First-principles data

An O atom (bonded to 3 In; 3.04 Å from the defect) at an O vacancy (charge +2; the missing O was bonded to 4 In; nearest metals In at 2.1 Å, In at 2.2 Å, In at 2.9 Å, In at 3.0 Å and In at 3.9 Å) in glassy In2O3 was studied in LAK on r²SCAN geometries (remark: such values missed their lab check; a learned potential made the glass), where its nuclear quadrupole coupling constant C_Q of ¹⁷O equals 4.91 MHz. Within HSE06, an O vacancy in amorphous In-Ga-Zn oxide (In:Ga:Zn = 1:1:2) (mean over 5 sites with 1 In + 1 Ga + 2 Zn around the O site) (remark: a learned potential made the glass; not checked against measurements) is found to have a minimum one-hop energy barrier for vacancy migration, charge +2 of 0.71 eV. Within rev-vdW-DF2, the band of the Mo-O stretch of O bonded to Ge and Mo (mixed with the Ge-O stretch of O bonded to Ge and Mo; one mode per cell) at the reacting site after the step O-H* + MoO2Cl2 → O-MoO2Cl* + HCl on Ge(100)-2×1 saturated with one OH and one H per dimer (OH groups aligned on one side of the row) (cell area 1.3 nm²) (remark: the product may have lower forms) is found to have an average bond length for the stretching mode of 1.855 angstrom. AlPdLi2 [F-43m, No. 216] (Fuchs–Sondheimer p = 0, no grain-boundary scattering, averaged over orientations) was studied in r²SCAN + a Boltzmann size-effect model (remark: not checked against measurements; its bulk resistivity comes from a calculation that missed its lab check), where its ρ(295 K) of a square wire, w = h = 5 nm equals 23.4 μΩ·cm, its ρ(295 K) of a square wire, w = h = 10 nm equals 15.3 μΩ·cm, its ρ(295 K) of a square wire, w = h = 20 nm equals 11.3 μΩ·cm and its ρ(295 K) of a square wire, w = h = 50 nm equals 8.88 μΩ·cm. Within r²SCAN+rVV10, one Ne atom in HfSiO4 with an amorphous structure (transition state for passage through the bottleneck of one cell (ring of 2 Hf, 4 Si and 6 O), centred 1.85 Å from the nearest atom of the undeformed glass, tightest contact Ne to O at 2.29 Å) (remark: a learned potential made the glass) is found to have a harmonic wavenumber ν̃ of the highest-frequency guest mode in a rigid glass matrix of 340 cm-1 and a 2nd highest harmonic vibrational wavenumber of the guest in the rigid glass of 160 cm-1. the second transition state in the aqueous cleavage of the Ga-O bond of Ga(OH)2(H2O)-OIn(OH)2(H2O) (a cluster model of an oxide of In, Ga, Zn or Sn, such as IGZO or ITO) by HF with H3O⁺ (3 further explicit waters, etchant at 1 mol/L, its parts already together, a path on which the metal first binds the new group; at this point: H transfer) was studied in ωB97M-V/SMD//B3LYP-D4, where its Wiberg bond index (WBI) for the Ga-O bond to the departing group equals 0.28, its IAO atomic charge at the Ga centre equals 1.39 e and its q_IAO(leaving O) equals -0.72 e. V_O near an interface of Hf0.5Zr0.5O2/SiO2/Si(001) (0.1 Å into the amorphous SiO2 from interface 1, the upper (001) face of Si against SiO2, at a site bonded to 2 Si, Fermi level at the VBM of Si, against O2 molecules) was studied in HSE06 (remark: one site in one model; not checked against measurements), where its formation energy, charge state 0 equals 4.45 eV. Within transition-state theory on HSE06-D3(BJ)//r²SCAN+rVV10 with a ωB97M-V cluster correction, the etch step (*C)3SiF + HF(g) → (*C)2SiF2 + *CH (HF breaking the Si-C back bond) on 4H-SiC(0001) with a monolayer of F (one on each outermost Si atom) (0.98 nm² surface cell) (remark: r2SCAN+rVV10 missed its lab check on barriers; on the hexagonally stacked one of this polytype's two terraces) is found to have a log₁₀ of the barrier-crossing rate (s⁻¹ per free site) from the gas phase at 25 °C and 1 Torr of -42.1, a log₁₀ of the barrier-crossing rate (s⁻¹ per free site) from the gas phase at 250 °C and 1 Torr of -23.1 and a log₁₀ of the barrier-crossing rate (s⁻¹ per free site) from the gas phase at 600 °C and 1 Torr of -12.9. Within rev-vdW-DF2, the decomposition of chemisorbed or physisorbed ScI2 to surface-bound ScI and I on Al/Sc-terminated Al3Sc(111) (remark: this method missed its lab check) is found to have a reaction barrier measured from the adsorbed reactant of 0.81 eV. The removal of one surface atom as SiH2(g) on initially bare Si(111), with adatoms and rest atoms (2×2), after adsorbing 15.6 H per nm² (1.53 nm² cell) was studied in rev-vdW-DF2//r²SCAN+rVV10 (remark: not checked against measurements; a rebuilt layer, which a real surface needn't reach; an upper bound), where its lowest removal energy found among the sites, with any ligands supplied by the surface equals 2.66 eV. Within r²SCAN-D4//ωB97X-D3(BJ), electron-impact ion-pair formation from gas-phase S2Cl2 giving SSCl⁺ and Cl⁻ (parent molecule: disulfur dichloride) (remark: not checked against measurements) is found to have a thermodynamic threshold (T = 0 K) of 7.71 eV. Within r²SCAN on r²SCAN+rVV10 geometries, an F atom (in a molecule with no bond to the surface; bonded to Cl; F-Cl 1.67 Å) of intact adsorbed ClF3 on Ru(0001), with a quarter layer of O in hcp hollows (2×2) (coverage 0.99 per nm²) (remark: partly dissociated, with a bond stretched by over 18%; at best metastable, as a reacted form is lower; a charge-transfer final state, so the main line may lie higher) is found to have a net Bader charge of the core-ionized fluorine atom, core-hole charge included of 0.04 e and a Bader electrons gained by the adsorbate upon core-hole creation (overestimates the charge transfer) of 0.94. Within r²SCAN, a Ga atom (bonded to 4 O at 1.82 to 1.91 Å) in amorphous InGaZnO4 quenched at 3 K/ps (pristine, quenched model 1) (remark: such values missed their lab check; a learned potential made the glass) is found to have a ⁷¹Ga quadrupolar coupling constant C_Q of 22.6 MHz and an asymmetry η_Q of the quadrupole coupling tensor of 0.60. the CNC adsorbate on Co(0001) was studied in r²SCAN+rVV10//rev-vdW-DF2 (remark: the same calculation in rev-vdW-DF2 missed its lab check), where its E_f [CH4(g)/NH3(g)/H2(g) reference] equals 5.37 eV. Within r²SCAN, a Ga atom (neighbours O at 1.83, 1.85 and 1.86 Å; H at 1.70 Å; nearest metal Ga at 2.99 Å; 1.7 Å from the defect) at an O vacancy holding one H (charge +1; as H on metal; the missing O was bonded to 1 In and 2 Ga; nearest metals Ga at 1.7 Å, Ga at 1.9 Å, In at 2.2 Å, Ga at 3.4 Å and In at 3.4 Å) in amorphous In-Ga-Zn oxide (In:Ga:Zn = 1:4:1) (remark: not checked against measurements; a learned potential made the glass; without the cell's charged background, about 0.2 eV higher per unit of positive charge; with the core hole its sign may differ) is found to have an initial-state Ga 1s core-level binding energy shift relative to the Ga average in the defect-free film of 0.85 eV and a Ga 1s binding energy shift without final-state effects, relative to the same atom in the absence of the defect of 0.67 eV. hydrolysis of the Ge–Si bond in the SiGe cluster model GeH(GeH3)2-SiH3 by H2O in aqueous solution (in neat water with 3 additional explicit waters, direct route without adduct formation) was studied in PBE0-D3(BJ)/SMD//B3LYP-D4 (remark: this method missed its lab check), where its ΔG(separated reactants → reactant complex) at 25 °C equals 19.3 kJ mol⁻¹, its ΔG(TS1) vs. separated reactants (Ge-O forms, Ge-Si breaks, 25 °C) equals 203.6 kJ mol⁻¹, its free energy at 25 °C of the bond-cleaved intermediate with a new group on the centre, relative to the isolated reactants equals 180.4 kJ mol⁻¹ and its ΔG_PC relative to isolated reactants (T = 25 °C) equals 42.7 kJ mol⁻¹. Within HSE06, O-vacancy defect in an a-In-Ga-O film composition of In:Ga = 3:1 (atomic) (number of atoms: 180, sample index: 6) (remark: a learned potential made the glass; not checked against measurements; corrected for the glass's own relaxation) is found to have a long-range diffusion barrier relative to the most stable site, q = +2 of 1.30 eV. Within LAK on r²SCAN geometries, a Ga atom (neighbours O at 1.87, 1.90, 1.92, 1.93 and 2.25 Å; nearest metal Ga at 3.01 Å; 3.04 Å from the defect) at interstitial H (charge 0; as H on metal; nearest metals Ga at 1.8 Å, Ga at 2.5 Å, Ga at 2.5 Å, Ga at 2.8 Å and Ga at 3.0 Å) in glassy Ga2O3 (remark: a learned potential made the glass; the isotropic part lacks core polarization; this form is never the stable one in HSE06) is found to have a Ga-69 isotropic HFCC of -14.2 MHz, a principal hyperfine parameter A_ii(⁶⁹Ga), smallest by absolute value of -13.5 MHz, a ⁶⁹Ga hyperfine coupling A_yy (intermediate-magnitude principal value) of -14.3 MHz and a largest-magnitude ⁶⁹Ga A-tensor principal component of -14.7 MHz. Within scalar-relativistic CCSD(T), a free pair of neutral argon and technetium atoms (lowest state identified, atoms colliding head-on, vs. initial relative kinetic energy) (remark: not checked against measurements) is found to have a minimum approach distance at an energy of 1000 eV of 0.561 angstrom and a minimum approach distance at an energy of 3000 eV of 0.3833 angstrom. dissociative electron capture by gaseous SnCl3(OH) to form the SnCl3⁻ anion and neutral OH was studied in PBE0-D3(BJ)//ωB97X-D3(BJ) (remark: not checked against measurements), where its thermodynamic threshold (T = 0 K) equals -0.55 eV. the gas-phase ion-pair formation e⁻ + c-C4HF7 → C4HF6⁺ (SMILES F[C]1C(F)C(F)(F)C1(F)F) + F⁻ + e⁻ (parent molecule: heptafluorocyclobutane) was studied in B2GP-PLYP-D3(BJ)//ωB97X-D3(BJ) (remark: not checked against measurements), where its thermodynamic threshold (T = 0 K) equals 11.03 eV. the transition state for diffusion of H into the Pd(111) surface (1.7 H atoms/nm², between its most stable site up to 2.15 Å deep and that 2.15 to 4.3 Å deep) was studied in rev-vdW-DF2, where its Δz of H from the topmost clean-surface atoms (positive outward) equals -2.17 angstrom, its d_min(H–Pd) equals 1.69 angstrom and its QTAIM charge of H equals -0.01 e. Within rev-vdW-DF2//r²SCAN+rVV10, the reaction [C4H12NSi]* + Ru(tmm)(CO)3 → [C4H12NSi]Ru(tmm)(CO)2* + CO (Ru(tmm)(CO)3 = tricarbonyl(trimethylenemethane)ruthenium) at a full inhibitor layer of bis(dimethylamino)dimethylsilane (bound by SiMe2(NMe2)2 + H* → SiC4H12N* + C2H7N; 1.8 per nm²) on a-Al2O3 with an OH site density of 7.2 sites/nm² (1.11 nm² supercell) (remark: not checked against measurements; an unconfirmed saddle; one patch of a glass that a learned potential made; the slab has a lower form) is found to have a transition-state energy relative to the separated reactants of 1.58 eV and an activation energy E_a referenced to the adsorbed state of 2.07 eV. Within r²SCAN ΔSCF, the complex formed by Sn on the Hf site and Al on the Hf site in m-hafnium dioxide (charge -1, atom: Al with 6 O at 1.85 to 2.10 Å, part of the defect) (remark: such values missed their lab check, which had only other elements) is found to have a ΔE_B(Al 2p) relative to Al_Hf (q = -1) of -0.05 eV, an initial-state Al 2p binding-energy shift with respect to the Al_Hf defect with charge -1 of -0.05 eV and a final-state relaxation contribution to the Al 2p BE shift (reference: Al on the Hf sublattice at charge -1) of 0.00 eV.